Simulation summary

optB88-vdW//rev-vdW-DF2 predicts that N₂ adsorbed on Al-terminated theta-CuAl₂(001) (remark: the same calculation in rev-vdW-DF2 missed its lab check; the surface itself rearranges) has an adsorption energy (negative values indicate binding) of -0.61 eV and a formation energy relative to NH₃(g) and H₂(g) of 0.93 eV.
RPBE-D3//r2SCAN+rVV10 gives CoCp(CO)2 adsorbed on bare monoclinic HfO2(-111) (coverage 0.76 per nm², intact) (remark: not checked against measurements) an E_ads (negative for stable adsorption) of -0.67 eV.
rev-vdW-DF2 predicts that EtOH adsorbed on bare θ-TaN(0001), ending in Ta (coverage 1.12 per nm², intact) (remark: the same calculation in r2SCAN+rVV10 missed its lab check; the surface is metastable, as it has a lower form; at best metastable, as a reacted form is lower in r2SCAN+rVV10) has an E_ads (negative for stable adsorption) of -1.05 eV.
optB88-vdW//rev-vdW-DF2 predicts that Ti(CH3)2Cp2 adsorbed on Si-terminated C54-TiSi2(111) (remark: the same calculation in rev-vdW-DF2 missed its lab check) has an adsorption energy (negative values indicate binding) of -0.81 eV and a formation energy (reference species: Ti(s), CH₄(g), H₂(g)) of 10.47 eV.
optB88-vdW//rev-vdW-DF2 gives HCN(ads) on TiSi(210) (Si-term., b < c < a) (remark: the same calculation in rev-vdW-DF2 missed its lab check) an adsorption energy (negative values indicate binding) of -1.73 eV and a formation energy referenced to gas-phase CH₄, NH₃ and H₂ of 1.37 eV.
RPBE predicts that H2O adsorbed on bare Re(0001) (coverage 0.95 per nm², intact) (remark: the same calculation in r2SCAN+rVV10 missed its lab check) has an E_ads (negative for stable adsorption) of -0.21 eV.
HSE06-D3//r2SCAN+rVV10 gives ZrCp(NMe2)3 adsorbed on a free monolayer of MoS2 (coverage 0.72 per nm², intact) (remark: not checked against measurements) an E_ads (negative for stable adsorption) of -1.08 eV.
HSE06-D3//r2SCAN+rVV10 gives HfCp(NMe2)3 adsorbed on bare bixbyite In2O3(111) (coverage 0.56 per nm², intact) (remark: not checked against measurements) an E_ads (negative for stable adsorption) of -2.75 eV.
RPBE-D3//r2SCAN+rVV10 gives NH₃ on an initially clean (110) surface of InP (coverage 0.68 per nm², intact) (remark: the same calculation in r2SCAN+rVV10 missed its lab check) an E_ads (negative for stable adsorption) of -1.03 eV.
RPBE predicts that adsorbed NH₃ on bare Ru(10-10) (coverage 1.09 per nm², intact) (remark: the same calculation in r2SCAN+rVV10 missed its lab check) has an E_ads (negative for stable adsorption) of -0.80 eV.
rev-vdW-DF2//r2SCAN+rVV10 predicts that Cl₂ adsorbed on the chlorine-terminated Si₀.₅Ge₀.₅(100) surface with a (2×1) dimer reconstruction and a single Cl on each dimer atom (coverage 0.82 per nm², intact) (remark: not checked against measurements; one random arrangement of the alloy; at best metastable, as a reacted form is lower in r2SCAN+rVV10) has an E_ads (negative for stable adsorption) of -0.19 eV.
ωB97M-V//r2SCAN+rVV10 predicts that SiMe3(OH) adsorbed on hydroxylated monoclinic ZrO2(-111), with 4.5 bridging OH per nm² (coverage 0.75 per nm², intact) (remark: not checked against measurements; at best metastable, as a reacted form is lower in r2SCAN+rVV10; a bond of the surface opens) has an E_ads (negative for stable adsorption) of -1.46 eV.